Computed values

| Formula | System | Method | Remark | Ge 2p ΔBE (initial-state part, ref. mean BE inside Si0.75Ge0.25 without the defect) [eV] | Screening part of ΔBE(Ge 2p) vs. avg. BE inside defect-free Si0.75Ge0.25 [eV] |
|---|---|---|---|---|---|
| SiO2-capped Si0.75Ge0.25(001) pseudomorphically strained to silicon | Ge atom (bonded to 3 Si at 2.42 to 2.59 Å and 1 Ge at 2.43 Å; 3.6 Å from the defect's centre; 6.5 Å into the Si0.75Ge0.25 from the other interface) at a Si vacancy (charge -1; spin moment 1 μB; 8.9 Å into the Si0.75Ge0.25 from the interface) in a stack | PBEsol ΔSCF on HSE06 geometries | atoms' shifts narrowly missed their lab check; one small model of the interface; the alloy is an ordered stand-in | -0.35 | -0.10 |